First-principles data

Q: What does r²SCAN give for Cu₃Au₂Zn₄ (space group C2/m, No. 12)?
A: The imaginary part of the interband dielectric function at 3 eV is 9.0 and the imaginary part of the interband dielectric function at 5 eV is 4.8.

Task: estimate the r²SCAN result for Sr₂Ir (space group Fm3̄m, No. 225).
Answer: imaginary part of the interband dielectric function at 0.5 eV 0.00, imaginary part of the interband dielectric function at 0.75 eV 0.00, imaginary part of the interband dielectric function at 1 eV 0.37, imaginary part of the interband dielectric function at 1.25 eV 11, imaginary part of the interband dielectric function at 1.5 eV 24 and imaginary part of the interband dielectric function at 2 eV 8.9

Task: estimate the r²SCAN result for CaMgPd₅P₂ (space group P4/mmm, No. 123).
Answer: imaginary part of the interband dielectric function at 0.5 eV 40, imaginary part of the interband dielectric function at 0.75 eV 43, imaginary part of the interband dielectric function at 1 eV 44, imaginary part of the interband dielectric function at 1.25 eV 39, imaginary part of the interband dielectric function at 1.5 eV 33 and imaginary part of the interband dielectric function at 2 eV 23

Task: estimate the r²SCAN result for Ag₅ZnGa (space group P4/mmm, No. 123).
Answer: imaginary part of the interband dielectric function at 0.5 eV 82, imaginary part of the interband dielectric function at 0.75 eV 35, imaginary part of the interband dielectric function at 1 eV 18, imaginary part of the interband dielectric function at 1.25 eV 10, imaginary part of the interband dielectric function at 1.5 eV 7.5 and imaginary part of the interband dielectric function at 2 eV 4.7

Task: estimate the r²SCAN result for TiNbAlC (space group P6₃mc, No. 186).
Answer: imaginary part of the interband dielectric function at 0.5 eV 26, imaginary part of the interband dielectric function at 0.75 eV 31, imaginary part of the interband dielectric function at 1 eV 31, imaginary part of the interband dielectric function at 1.25 eV 26, imaginary part of the interband dielectric function at 1.5 eV 22 and imaginary part of the interband dielectric function at 2 eV 16

Q: What does r²SCAN give for SrRh₆SiBi₃ (space group P6̄m2, No. 187)?
A: The imaginary part of the interband dielectric function at 3 eV is 12 and the imaginary part of the interband dielectric function at 5 eV is 7.2.

Task: estimate the r²SCAN result for CaMg₂Al (space group Cmcm, No. 63).
Answer: imaginary part of the interband dielectric function at 0.5 eV 25, imaginary part of the interband dielectric function at 0.75 eV 20, imaginary part of the interband dielectric function at 1 eV 27, imaginary part of the interband dielectric function at 1.25 eV 48, imaginary part of the interband dielectric function at 1.5 eV 46 and imaginary part of the interband dielectric function at 2 eV 24

Task: estimate the r²SCAN result for La₂Cu₃AuGa₄ (space group P4̄m2, No. 115).
Answer: imaginary part of the interband dielectric function at 0.5 eV 72, imaginary part of the interband dielectric function at 0.75 eV 40, imaginary part of the interband dielectric function at 1 eV 27, imaginary part of the interband dielectric function at 1.25 eV 21, imaginary part of the interband dielectric function at 1.5 eV 20 and imaginary part of the interband dielectric function at 2 eV 16

Q: What does r²SCAN+rVV10 give for CuAsS (space group R3̄m, No. 166)?
A: The imaginary part of the interband dielectric function at 0.5 eV is 46, the imaginary part of the interband dielectric function at 0.75 eV is 26, the imaginary part of the interband dielectric function at 1 eV is 13, the imaginary part of the interband dielectric function at 1.25 eV is 7.0, the imaginary part of the interband dielectric function at 1.5 eV is 4.3 and the imaginary part of the interband dielectric function at 2 eV is 2.9.

Task: estimate the r²SCAN result for Pt2InBi2 (space group P21/m).
Answer: imaginary part of the interband dielectric function at 0.5 eV 66, imaginary part of the interband dielectric function at 0.75 eV 59, imaginary part of the interband dielectric function at 1 eV 51, imaginary part of the interband dielectric function at 1.25 eV 34, imaginary part of the interband dielectric function at 1.5 eV 28 and imaginary part of the interband dielectric function at 2 eV 20

Task: estimate the r²SCAN result for TiCoPdZn (space group P4mm, No. 99).
Answer: imaginary part of the interband dielectric function at 0.5 eV 44, imaginary part of the interband dielectric function at 0.75 eV 22, imaginary part of the interband dielectric function at 1 eV 22, imaginary part of the interband dielectric function at 1.25 eV 17, imaginary part of the interband dielectric function at 1.5 eV 21 and imaginary part of the interband dielectric function at 2 eV 25

Q: What does r²SCAN give for Ca3Ag2Zn4 (space group C2/m)?
A: The imaginary part of the interband dielectric function at 3 eV is 3.5 and the imaginary part of the interband dielectric function at 5 eV is 4.4.

Q: What does r²SCAN give for Ag₁₂Ga₃Sn (space group P4/mmm, No. 123)?
A: The imaginary part of the interband dielectric function at 3 eV is 7.4 and the imaginary part of the interband dielectric function at 5 eV is 3.8.

Task: estimate the r²SCAN result for Ta₄W₃Mo₄ (space group C2/m, No. 12).
Answer: imaginary part of the interband dielectric function at 0.5 eV 76, imaginary part of the interband dielectric function at 0.75 eV 56, imaginary part of the interband dielectric function at 1 eV 45, imaginary part of the interband dielectric function at 1.25 eV 38, imaginary part of the interband dielectric function at 1.5 eV 32 and imaginary part of the interband dielectric function at 2 eV 24

Task: estimate the r²SCAN result for SrSnSi (space group C2/m, No. 12).
Answer: imaginary part of the interband dielectric function at 0.5 eV 1.6, imaginary part of the interband dielectric function at 0.75 eV 2.8, imaginary part of the interband dielectric function at 1 eV 4.7, imaginary part of the interband dielectric function at 1.25 eV 7.2, imaginary part of the interband dielectric function at 1.5 eV 8.2 and imaginary part of the interband dielectric function at 2 eV 19

Q: What does r²SCAN give for SrMg₂Al (space group Cmcm, No. 63)?
A: The imaginary part of the interband dielectric function at 0.5 eV is 34, the imaginary part of the interband dielectric function at 0.75 eV is 18, the imaginary part of the interband dielectric function at 1 eV is 18, the imaginary part of the interband dielectric function at 1.25 eV is 37, the imaginary part of the interband dielectric function at 1.5 eV is 40 and the imaginary part of the interband dielectric function at 2 eV is 26.

Task: estimate the r²SCAN+rVV10 result for Yb₃SbIBr₂ (space group P4/mmm, No. 123).
Answer: imaginary part of the interband dielectric function at 3 eV 3.5 and imaginary part of the interband dielectric function at 5 eV 4.2

Task: estimate the r²SCAN result for RuCuSn₄ (space group I4/mcm, No. 140).
Answer: imaginary part of the interband dielectric function at 3 eV 23 and imaginary part of the interband dielectric function at 5 eV 11

Q: What does r²SCAN give for RhAg₇ (space group Fm3̄m, No. 225)?
A: The imaginary part of the interband dielectric function at 3 eV is 4.8 and the imaginary part of the interband dielectric function at 5 eV is 3.8.

Q: What does r²SCAN give for Pa₃P₄ (space group I4̄3d, No. 220)?
A: The imaginary part of the interband dielectric function at 0.5 eV is 44, the imaginary part of the interband dielectric function at 0.75 eV is 18, the imaginary part of the interband dielectric function at 1 eV is 9.6, the imaginary part of the interband dielectric function at 1.25 eV is 15, the imaginary part of the interband dielectric function at 1.5 eV is 12 and the imaginary part of the interband dielectric function at 2 eV is 15.

Task: estimate the r²SCAN result for NdCoGe (space group P4/nmm, No. 129).
Answer: imaginary part of the interband dielectric function at 3 eV 11 and imaginary part of the interband dielectric function at 5 eV 11

Task: estimate the r²SCAN result for AuSb (space group P6₃/mmc, No. 194).
Answer: imaginary part of the interband dielectric function at 3 eV 12 and imaginary part of the interband dielectric function at 5 eV 4.9

Task: estimate the r²SCAN result for Hf₂Pt₉Al (space group P4/mmm, No. 123).
Answer: imaginary part of the interband dielectric function at 0.5 eV 20, imaginary part of the interband dielectric function at 0.75 eV 25, imaginary part of the interband dielectric function at 1 eV 24, imaginary part of the interband dielectric function at 1.25 eV 20, imaginary part of the interband dielectric function at 1.5 eV 21 and imaginary part of the interband dielectric function at 2 eV 32

Q: What does r²SCAN+rVV10 give for ordered YSb₀.₈As₀.₂ (space group I4/mmm, No. 139)?
A: The imaginary part of the interband dielectric function at 3 eV is 11 and the imaginary part of the interband dielectric function at 5 eV is 11.